With r2SCAN meta-GGA, we obtain for ordered Hg₀.₅Zn₀.₅S (#8) (-3% [010] uniaxial strain) a longest distance from Hg to its first shell of neighbours of 2.563 Å and a mean transverse strain of 0.931 %.